| Formula | Space group | Theory | Theoretical band gap [eV] |
|---|---|---|---|
| Ir5RhSi4 | C2/m | r2SCAN+SOC | 0.00 |